Calculated properties

[DFT (PBEsol)] ReRh2 [#71]: density of states within about 0.2 eV of the Fermi energy = 0.895 states/eV per atom, ⟨vF⟩ = 4.512 10⁵ m/s, G_VRH = 193.1 GPa, VRH Young's modulus = 486.8 GPa, direction-averaged Drude plasma frequency = 6.921 eV, direction-averaged resistivity scaling figure of merit (ρ0λ) = 6.364 10⁻¹⁶ Ω m²
[r2SCAN-L] La2GaCoO6 [R-3], on the lattice of La2InGaO6 (remark: doubtful: the cell isn't fully relaxed): total magnetic moment per atom = 0.20 μB per atom
[SevenNet-l3i5 (machine-learned potential)] Co3RhSi8 [#89]: highest Γ-point phonon frequency of the simulation cell = 350.3 cm-1, alloy formation enthalpy from the I4/mcm parent compounds CoSi2 and RhSi2 = 17.49 meV per atom
[DFT (PBEsol)] KNaTeBr4Cl2 [#5]: theoretical bandgap energy = 2.68 eV
[r2SCAN meta-GGA] K2CdZrO4 [#82]: ρ = 3.862 g/cm3, ⟨dNN⟩ = 2.186 Å, unit cell dimension a = 6.012 Å, c-axis length = 8.228 Å, avg. NN distance at the Zr site (4 neighbors) = 1.974 Å
[OFR2] Ni3Si [#221]: volume per atom = 10.4 Å³/atom
[PET-MAD-S 1.6 (machine-learned potential)] CsHgInI6 [P312]: C44 = 4.60 GPa, ν_VRH = 0.378, polycrystalline P-wave velocity = 1.897 km/s, transverse acoustic velocity vT in polycrystalline form = 0.840 km/s, Debye temperature from elastic wave velocities = 76.99 K
[DFT-LDA] Mg3Ti2Ru [#123], with the lattice vectors of Mg3Sc2Ru: density of states within about 0.2 eV of the Fermi energy = 1.040 states/eV per atom
[r2SCAN meta-GGA] rhombohedral BiFeO3 [#161], uniaxial strain ε = -1% along [0001]: lowest optical phonon frequency at Γ (imaginary shown as negative) = 83.02 cm-1
[rVV10] CaLaIn4 [Imm2] (remark: doubtful: it includes the strain energy of another functional's geometry): ΔEf = -0.43 eV/atom
[HSE06 hybrid DFT] antiperovskite Ni3ZnC, +1.6% biaxial (001) strain at constant perpendicular cell length: lowest optical phonon frequency at Γ (imaginary shown as negative) = 141.8 cm-1
[MACE-MPA-0 (machine-learned potential)] Sr2CN2ClBr [Cm]: lowest optical phonon frequency at Γ (imaginary shown as negative) = 77.31 cm-1
[HSE06 hybrid DFT] SrO [Pm-3m]: theoretical bandgap energy = 4.24 eV; vs observed: SrO (Fm-3m): band gap = 5.8 eV
[rVV10] ZrW2S5Se [Cm]: volume per atom = 20.7 Å³/atom
[r2SCAN meta-GGA] Ir [R-3m] (remark: without LO-TO splitting): highest Γ-point phonon frequency = 191 cm-1
[r2SCAN meta-GGA] V5Pt3 [#115]: theoretical bandgap energy = 0.00 eV